Re replacing In (Re(In)) in bixbyite In2O3 (In site surrounded by 6 O atoms averaging 2.19 Å away, m_tot(q = +4) = 0 μB, m_tot(q = +3) = 1 μB) was studied in HSE (remark: such barriers missed their lab check, and real ones can be far lower), where its Marcus capture barrier (electron capture at charge +4) equals 0.39 eV.